We ran PBEsol on HSE06 geometries on a Ta_Hf-Sc_Hf pair in ordered Hf0.5Zr0.5O2 [Pc, No. 7] (polar orthorhombic phase, Hf and Zr in alternate (001) planes, charge +1, spin 1/2, about C1 symmetry, nucleus: Ta with 7 O at 1.92 to 2.24 Å, part of the defect, 4.35 Å from the atom with the most spin) (remark: transition-metal guests' couplings missed their lab check; the PAW potential made test molecules' isotropic parts too large; the isotropic part lacks core polarization) and found that its ¹⁸¹Ta isotropic hyperfine constant a is 0.75 MHz.